Crystal & System & Theory & Remark & Binding energy E_b of the oxygen 1s level with respect to the vacuum level of the surface without adsorbates (calibrated to one measured line) [eV] & Oxygen 1s core-electron binding energy shift (ΔCEBE) from the same level in the substrate [eV] \\
\hline
dried amorphous SiO2 substrate with exposed, strained silicon sites and 1.4 × 10¹⁴ free OH groups per cm² & O atom (in CO; bonded to C) of reacted CO (inserted into a surface Si-O bond), adsorbate coverage of 0.69 per nm² & PBEsol ΔSCF on r²SCAN+rVV10 geometries & its lab check passed, but had no case like this; one small patch, and a learned potential made the glass; the surface is metastable, as it has a lower form; other products may be lower & 538.12 & -0.06 \\
amorphous Al2O3 with 7.2 OH per nm² & O atom (bonded to H and C, and to Al of the surface) of intact adsorbed MeOH, coverage 0.90 per nm² & PBEsol ΔSCF on r²SCAN+rVV10 geometries & one small patch, and a learned potential made the glass; the surface is metastable, as it has a lower form & 539.86 & 3.81 \\
surface-hydroxylated m-HfO2(-111) (2.3 OH_t and 2.3 OH_br per nm²) & surface O atom (bonded to H and Hf, and to Zr of the adsorbate; 0.1 Å above the adsorbate-free surface's top heavy atom) beside the adsorbed product of the step O-H* + ZrCl4 → O-ZrCl3* + HCl, adsorbate coverage of 0.76 per nm² & HSE06 ΔSCF on r²SCAN+rVV10 geometries & its lab check passed, but had no case like this; the product may have lower forms & 537.16 & 1.97 \\